Calculated properties

Crystal	Space group	System	Functional	Spacing of the W-W neighbours stretched most by the load at 12.5% strain in tension [Å]	Spacing of the W-W neighbours stretched most by the load at 15% strain in tension [Å]	Spacing of the W-W neighbours stretched most by the load at 16.2% strain in tension [Å]	Spacing of the W-W neighbours stretched most by the load at 17.5% strain in tension [Å]
wolfram	Im-3m	ordered alloy formed by replacing 1 out of every 16 W atoms with Te, charge-neutral W15Te cell with Pm-3m symmetry, uniaxial tensile loading along [100], all other stress components relaxed to zero	r2SCAN meta-GGA	3.686	3.783	3.830	3.870